Calculated properties

r²SCAN run on SrPd₂Al (Pmmn) finished: bulk modulus K = 60 GPa